cubic TiCu3 in No. 225 (keeping the VCu3 lattice) was studied in MS-PBEl, where its density of electronic states g(E) within roughly 0.2 eV on either side of the Fermi level equals 0.641 states/eV per atom and its ⟨vF⟩ equals 3.687 10⁵ m/s. monoclinic AlInS2Se in No. 9 was studied in PET-OMat-S (machine-learned potential), where its transverse acoustic velocity vT in polycrystalline form equals 2.137 km/s and its Debye temperature from elastic constants equals 230.8 K. Within PET-MAD-S 1.6 (machine-learned potential), HfRu2Sb in P4/mmm (remark: without LO-TO splitting) is found to have a highest phonon wavenumber at q = 0 (without LO–TO splitting) of 200 cm⁻¹. Within MS-B86bl, tetragonal PrRhSi in No. 129 (remark: doubtful: it includes the strain energy of another functional's geometry) is found to have a formation energy from the elements of -0.92 eV atom⁻¹. orthorhombic Cd2HgS2Se in No. 44 was studied in MN12-SX, where its calculated smallest valence-to-conduction band gap at the same k-point equals 1.081 eV. tetragonal SrCaRh2Ge2 in No. 99 was studied in r²SCAN, where its density equals 6.079 g/cm³, its avg. NN distance rNN equals 2.703 Å, its a-axis lattice constant equals 4.202 Å, its lattice parameter c equals 7.406 Å and its ⟨dNN⟩ (Sr site, 18-fold coordination) equals 3.673 Å. Within N12, cubic AgCdIrH6 in No. 216 is found to have a harmonic average of the effective mass of holes over crystal directions of 0.999 m0, an elastic modulus C11 of 97.60 GPa, an elastic modulus C12 of 70.10 GPa and an elastic modulus C44 of -7.34 GPa. Within HSE, monoclinic Sr2AgAuO4 in No. 12 (remark: without LO-TO splitting) is found to have a highest phonon wavenumber at q = 0 (without LO–TO splitting) of 567 cm⁻¹. orthorhombic TaWMoSi6 in No. 42 was studied in GGA-PBEsol, where its room-temperature resistivity equals 18.8 μΩ-cm. Within HSE, Sc2NiZn in Fm-3m (remark: doubtful: it includes the strain energy of another functional's geometry) is found to have a formation energy from the elements of -0.42 eV atom⁻¹. Within mBEEF, Mg5S4Te in I-4m2 (+0.75% biaxial strain in the (001) plane) is found to have a strain energy Es of 0.467 meV atom⁻¹ and a mean in-plane normal stress in the tension-positive convention of 0.414 GPa. monoclinic Ba2MgIn3 in No. 8 (pressurized to 2 GPa) was studied in MACE-MPA-0 (machine-learned potential), where its volume per atom equals 31.1 A^3/atom.